Compound, Space group, experimental value, Functional, Modulus of elasticity in shear [GPa], Young's modulus E [GPa]
Ti₆NbRh₅, "Immm, orthorhombic", -, r2SCAN meta-GGA, 69, 186
Nb5Si3, I4/mcm, Young's modulus = 330 GPa, r2SCAN meta-GGA, 135, 332